DFT results

According to r2SCAN+U and HSE06, monoclinic BaF5Mo (#15) has a frequency of the strongest IR mode of 477 cm^-1, an intensity of the strongest infrared line of 724 km/mol, a summed IR intensity ΣI_IR of 2059 km/mol and a highest infrared-active longitudinal optical mode frequency of 597 cm^-1. At the r²SCAN level, tetragonal KNaNbNdO5 (#129) shows an E_f of -2.90 eV per atom.